Calculated properties

Formula & System & Theory & Remark & Vertical charge-transition level from -1 to 0, measured from the m-ZrO₂ valence-band maximum [eV] & Structural relaxation energy after vertical charging, q = -1 to q = 0 [eV] & Mass-weighted distortion ΔQ (0/-1) [amu^½ Å] \\
\hline
V_O near the m-ZrO₂(001)/a-SiO₂ interface & interface 2 + 1.8 Å into m-ZrO₂, 3 zirconium neighbours & HSE06 hybrid DFT & one site in one model; one charge is only metastable; this method missed its lab check & 4.44 & 0.78 & 2.2 \\